{"compound": "ordered Sr0.5Ca0.5F", "space_group": "R-3m", "system": "calculated at 300 K", "method": "r2SCAN meta-GGA", "frequency ω at which the normalized cumulative κ_L of 100 nm grains reaches 50% [cm-1]": 72, "frequency ω at which the normalized cumulative κ_L of 100 nm grains reaches 90% [cm-1]": 151}